Ni2SnAs (Pmmn, orthorhombic) / mBEEF / density of states within about 0.2 eV of the Fermi level: 0.506 states/eV per atom
Ti2MnFe (Fm-3m) / rev-vdW-DF2+SOC / density of states within about 0.2 eV of the Fermi level: 0.758 states/eV per atom / largest spin moment on one atom: 0.433 μB / largest orbital moment on one atom, in size: 0.016 μB
MgScCu2(110) surface (Fm-3m, cubic), 4.5 Å thick film / HSEsol / density of states within about 0.2 eV of the Fermi level: 0.789 states/eV per atom
HfPtPdCu(100) surface (I-4m2, tetragonal), 5.9 Å thick film / SOGGA / density of states within about 0.2 eV of the Fermi level: 0.860 states/eV per atom
Sr3Ca4, film with its surfaces parallel to the (101) planes, ~9 Å thick ({710} of the parent cubic lattice), outermost Ca replaced by La / DFT (PBEsol) / density of states within about 0.2 eV of the Fermi level: 1.980 states/eV per atom
FePt4Zn (P4/mmm), (110) surface, 7.7 Å film / HSE03 / density of states within about 0.2 eV of the Fermi level: 0.404 states/eV per atom / spin polarisation near the Fermi level: -6.29 % / largest spin moment on one atom: 3.732 μB
Ir2RhAl8(001) surface (Immm, orthorhombic), 5.7 Å thick film / DFT (r2SCAN) / density of states within about 0.2 eV of the Fermi level: 0.334 states/eV per atom
HfCuGe2 (P4/nmm, tetragonal) / hybrid DFT (HSE06) / density of states within about 0.2 eV of the Fermi level: 0.313 states/eV per atom
YZr4Ru5(101) surface (P4/mmm, tetragonal), 9.6 Å thick film / BEEF-vdW / density of states within about 0.2 eV of the Fermi level: 0.452 states/eV per atom
Sr3InAlSi2(010) surface (Imm2, orthorhombic), 7.2 Å thick film / DFT-LDA (remark: doubtful) / density of states within about 0.2 eV of the Fermi level: 0.536 states/eV per atom
MoIr3Al2(110) surface (P4/mmm, tetragonal), 6.1 Å thick film / vdW-DF3-opt1 / density of states within about 0.2 eV of the Fermi level: 0.762 states/eV per atom
Nb3Ru (Cmcm, orthorhombic) / MS-B86bl / density of states within about 0.2 eV of the Fermi level: 0.591 states/eV per atom
ScNi2Ga(110) surface (Fm-3m, cubic), 10.5 Å thick film / DFT-LDA / density of states within about 0.2 eV of the Fermi level: 0.684 states/eV per atom
Ti5In4Ga(110) surface (P4/mmm, tetragonal), 8.3 Å thick film / DFT (r2SCAN) / density of states within about 0.2 eV of the Fermi level: 1.098 states/eV per atom
RuZnO4(001) surface (P2/c, monoclinic), 5.0 Å thick film / DFT (PBEsol) / density of states within about 0.2 eV of the Fermi level: 0.672 states/eV per atom
Sr6MgAg (I4/mmm), (100) surface, 8.6 Å film / BLYP / density of states within about 0.2 eV of the Fermi level: 0.919 states/eV per atom
Pt3Cu4 (I4/mmm) / optB88-vdW / density of states within about 0.2 eV of the Fermi level: 0.593 states/eV per atom
ScZr8 (I4/mmm), (001) surface, 4.4 Å film / DFT (PBEsol) (remark: doubtful) / density of states within about 0.2 eV of the Fermi level: 1.290 states/eV per atom
Ni3Cu (Imm2), (100) surface, 6.1 Å film / DFT (r2SCAN) / density of states within about 0.2 eV of the Fermi level: 0.982 states/eV per atom / spin polarisation near the Fermi level: -74.97 % / largest spin moment on one atom: 0.845 μB
NbNi2Sn (Fm-3m), (110) surface, 13.0 Å film / GAM / density of states within about 0.2 eV of the Fermi level: 0.630 states/eV per atom
Ba4GaO(110) surface (Pmn21, orthorhombic), 12.4 Å thick film / DFT (PBEsol) / density of states within about 0.2 eV of the Fermi level: 0.895 states/eV per atom
HfTa2Al2, (100) film, about 11 Å thick (on the ordered crystal's own axes), with Mg for the outermost Al / hybrid DFT (HSE06) / density of states within about 0.2 eV of the Fermi level: 0.798 states/eV per atom
TaZn8(100) surface (I4/mmm, tetragonal), 8.2 Å thick film / DFT (r2SCAN) / density of states within about 0.2 eV of the Fermi level: 0.428 states/eV per atom
NiAg2Al5 (R3m), (11-20) surface, 7.1 Å film / hybrid DFT (HSE06) (remark: doubtful: the cells may differ in a second way, such as a distortion that only some of them made, so their differences needn't come from the stated change) / density of states within about 0.2 eV of the Fermi level: 0.401 states/eV per atom